| Compound | Case | Functional | Bader charge of the Bi atom (defect charge +2) [e] | Bader charge of the Bi atom (defect charge +1) [e] | Bader charge of the Bi atom (defect charge 0) [e] |
|---|---|---|---|---|---|
| yttrium aluminum garnet (Al<sub>5</sub>O<sub>12</sub>Y<sub>3</sub>) | Bi substitutional on Y | DFT (r2SCAN) | 2.52 | 2.22 | 2.00 |